Calculated properties

Calculations on ScIr2 deposited on 3C-SiC(110) with r2SCAN yield an interfacial energy per unit area (γ_int) of 1.27 J m⁻². Calculations on ScB12 deposited on β-Ga2O3(-201) with r2SCAN yield an interfacial energy per unit area (γ_int) of -1.25 J m⁻². With r2SCAN, we obtain for TiSi deposited on AlP(001) an interfacial energy per unit area (γ_int) of 0.81 J m⁻². Calculations on Pb deposited on GaSb(110) with r2SCAN yield an interfacial energy per unit area (γ_int) of 0.47 J m⁻². With r2SCAN, we obtain for SrGe deposited on β-Ga2O3(100) an interfacial energy per unit area (γ_int) of -2.08 J m⁻². With r2SCAN, we obtain for Sc3Si5 deposited on AlGaN2(000-1) an interfacial energy per unit area (γ_int) of 0.40 J m⁻². Calculations on PdSn3 deposited on β-Ga2O3(100) with r2SCAN yield an interfacial energy per unit area (γ_int) of 1.20 J m⁻². With r2SCAN, we obtain for Pt deposited on Ga2AsP(110) an interfacial energy per unit area (γ_int) of -0.90 J m⁻². With r2SCAN, we obtain for Ti2Ga on ZnO(10-10) an interfacial energy per unit area (γ_int) of -1.63 J m⁻². Calculations on AuCu3 on Ga2AsP(110) with r2SCAN yield an interfacial energy per unit area (γ_int) of 0.94 J m⁻². Calculations on TaPt3 on c-BN(110) with r2SCAN yield an interfacial energy per unit area (γ_int) of 4.02 J m⁻². Calculations on CoSi2 deposited on Si(111), with segregated Ge with r2SCAN yield an interfacial energy per unit area (γ_int) of 0.64 J m⁻².